DFT results

## gaseous B(GeH3)Cl2⁻, doublet, anion of: dichloro(germyl)borane
ωB97X-D3(BJ) results
d(B–Ge): 2.029 angstrom
distance between the central B atom and a coordinating Cl atom: 1.842 angstrom
Cl–B–Cl valence angle: 113 deg
Cl-B-Ge bond angle: 116 deg